Calculated properties

| crystal | space group | theory | result |
|---|---|---|---|
| Hf2Co3Ru | P63/mmc | DFT (r2SCAN) | average volume of hafnium atoms by Bader partitioning 13.5 Å3; average volume of cobalt atoms by Bader partitioning 13.3 Å3; average volume of ruthenium atoms by Bader partitioning 18.8 Å3 |
| tetragonal SrMnCoP$_2$ | #119 | DFT (r2SCAN) | average volume of strontium atoms by Bader partitioning 18.5 Å3; average volume of manganese atoms by Bader partitioning 11.3 Å3; average volume of cobalt atoms by Bader partitioning 12.7 Å3; average volume of phosphorus atoms by Bader partitioning 23.1 Å3 |